Simulation summary

Task: estimate the DFT-r2SCAN result for KGeSiH (Pmn21, #31).
Answer: density 2.75 g/cm³ and cohesive energy 3.11 eV/atom

Task: estimate the DFT-PBE result for SrAu2GeS4 (I222).
Answer: density 5.53 g/cm³, energy above competing phases 21 meV/atom and cohesive energy 3.66 eV/atom

Q: What does DFT-r2SCAN give for zinc cyanamide (P3121, #152)?
A: The density is 3.32 g/cm³, the energy above competing phases is 36 meV/atom and the cohesive energy is 4.78 eV/atom.

Task: estimate the DFT-r2SCAN result for LiCuAs (P4/nmm, #129).
Answer: density 5.29 g/cm³, energy above competing phases -17 meV/atom, cohesive energy 3.22 eV/atom and states at Fermi level 0.33 per eV per atom

Q: What does DFT-r2SCAN give for OsSiTe (Pmn21, #31)?
A: The density is 10.17 g/cm³ and the cohesive energy is 5.10 eV/atom.

Q: What does r2SCAN+rVV10 give for Sr3Ge3H2 (C2/m, #12)?
A: The density is 4.22 g/cm³, the energy above competing phases is 13 meV/atom, the cohesive energy is 3.49 eV/atom and the states at Fermi level is 0.09 per eV per atom.

Q: What does DFT-r2SCAN give for NaCrGeS4 (Pm, #6)?
A: The density is 3.18 g/cm³, the energy above competing phases is 31 meV/atom and the cohesive energy is 3.76 eV/atom.

Q: What does DFT-r2SCAN give for KZnP (P-6m2)?
A: The density is 3.09 g/cm³, the energy above competing phases is 7 meV/atom and the cohesive energy is 2.49 eV/atom.

Q: What does DFT-PBEsol give for NiSnTe (F-43m, #216)?
A: The density is 7.87 g/cm³ and the states at Fermi level is 0.26 per eV per atom.

Task: estimate the DFT-r2SCAN result for LiRh3 (Imm2, #44).
Answer: density 9.90 g/cm³, energy above competing phases -51 meV/atom, cohesive energy 4.60 eV/atom and states at Fermi level 0.80 per eV per atom

Q: What does r2SCAN+U give for beta2-Na2UF6?
A: The density is 5.79 g/cm³.
When it is measured, the density is 5.74 g/cm³ (β2, hexagonal, X-ray diffraction).

Q: What does DFT-r2SCAN give for HfGeTe (P4/nmm, #129)?
A: The density is 8.90 g/cm³, the energy above competing phases is -26 meV/atom, the cohesive energy is 4.96 eV/atom and the states at Fermi level is 0.21 per eV per atom.
Measurements on it find a density of 9.88 g/cm³ (tetragonal, X-ray density).

Task: estimate the vdW-DF-cx result for NaNO (C2/m).
Answer: density 2.45 g/cm³ and energy above competing phases 58 meV/atom
Experiment gives NaNO (phase not stated) a density of 2.466 g/cm³ (303 K).

Q: What does DFT-r2SCAN give for Ac2AgGa7 (P-4m2, #115)?
A: The density is 8.09 g/cm³, the energy above competing phases is -3 meV/atom, the cohesive energy is 3.53 eV/atom and the states at Fermi level is 0.20 per eV per atom.

Task: estimate the rev-vdW-DF2 result for KI3 (C2/m).
Answer: density 4.02 g/cm³

Task: estimate the DFT-r2SCAN result for IrAsTe (Pmn21, #31).
Answer: density 10.58 g/cm³, energy above competing phases 23 meV/atom and cohesive energy 4.57 eV/atom
In experiments on IrAsTe (pyrite type, Pa-3), the density is 11.19 g/cm³ (298 K, X-ray density).

Q: What does r2SCAN+rVV10 give for Cd(NO3)Br (Pc, #7)?
A: The density is 4.22 g/cm³, the energy above competing phases is 42 meV/atom and the cohesive energy is 3.39 eV/atom.

Task: estimate the optB86b-vdW result for KPd2Se3 (P-3m1, #164).
Answer: density 5.38 g/cm³ and energy above competing phases 14 meV/atom

Task: estimate the r2SCAN+rVV10 result for BaAg2Sb2 (C2/m, #12).
Answer: density 7.36 g/cm³, cohesive energy 3.41 eV/atom and states at Fermi level 0.169 per eV per atom

Q: What does r2SCAN+rVV10 give for AgGaGeTe4 (I-4)?
A: The density is 5.74 g/cm³ and the cohesive energy is 3.09 eV/atom.

Q: What does DFT-r2SCAN give for barium orthotellurate (R-3, #148)?
A: The density is 6.18 g/cm³, the energy above competing phases is 17 meV/atom and the cohesive energy is 5.02 eV/atom.

Task: estimate the DFT-r2SCAN result for Mg3SbN (Pm-3m, #221).
Answer: density 4.21 g/cm³

Q: What does DFT-PBEsol give for MgPtAs (F-43m, #216)?
A: The density is 8.85 g/cm³ and the states at Fermi level is 0.44 per eV per atom.

Q: What does DFT-r2SCAN give for Ac2Zr3O9 (P-3c1, #165)?
A: The density is 6.82 g/cm³, the energy above competing phases is 64 meV/atom and the cohesive energy is 7.25 eV/atom.

Task: estimate the DFT-r2SCAN result for CaAl2C2 (P-3m1, #164).
Answer: density 3.02 g/cm³ and cohesive energy 5.26 eV/atom

Q: What does r2SCAN+rVV10 give for PdSCl2 (P-1, #2)?
A: The density is 3.91 g/cm³, the energy above competing phases is 7 meV/atom and the cohesive energy is 3.07 eV/atom.

Q: What does r2SCAN+rVV10 give for SrPdP (P63/mmc, #194)?
A: The density is 5.72 g/cm³, the energy above competing phases is -46 meV/atom, the cohesive energy is 4.43 eV/atom and the states at Fermi level is 0.47 per eV per atom.

Q: What does r2SCAN+rVV10 give for NaGeI3 (Cmc21)?
A: The density is 4.62 g/cm³, the energy above competing phases is 45 meV/atom and the cohesive energy is 2.64 eV/atom.

Task: estimate the DFT-r2SCAN result for Ba2AcNb7O17 (P2/m, #10).
Answer: density 6.39 g/cm³, energy above competing phases 46 meV/atom, cohesive energy 6.74 eV/atom and states at Fermi level 0.15 per eV per atom

Task: estimate the r2SCAN+rVV10 result for rubidium tetrafluoroborate (F-43m, #216).
Answer: density 2.99 g/cm³, energy above competing phases 42 meV/atom and cohesive energy 5.02 eV/atom

Q: What does r2SCAN+rVV10 give for Cs2PdAs2 (Cmcm, #63)?
A: The density is 5.23 g/cm³ and the cohesive energy is 3.08 eV/atom.

Task: estimate the DFT-r2SCAN result for LaPd3B2 (P6/mmm, #191).
Answer: density 9.16 g/cm³, energy above competing phases 303 meV/atom, cohesive energy 5.14 eV/atom and states at Fermi level 0.70 per eV per atom